DFT results

Task: estimate the r²SCAN+rVV10 result for the band of the Mo-Cl stretch of Cl bonded to Mo and Ru (one mode per cell) at the reacting site after the step MoOCl4 → MoOCl3* + Cl* on clean Ru(0001) (supercell cross-section 1.0 nm²) (remark: the product may have lower forms).
Answer: d_avg of the bonds involved in the stretching mode 2.367 Å, k∥ (Cartesian, interatomic, along the bond) 7.8 eV/Å² and contribution of the assigned motion to the band 73 %

Q: What does rev-vdW-DF2 give for the band of the Si-N stretch of NH2 bonded to Mo and Si (mixed with the motion of the slab's own bonds; one mode per cell) at the reacting site after the step Mo(CO)6 → Mo(CO)5* + CO on β-Si3N4(0001) with 6.0 NH2 and 6.0 NH per nm² (1.5 nm² cell) (remark: the product may have lower forms)?
A: The d_avg of the bonds involved in the stretching mode is 1.787 Å.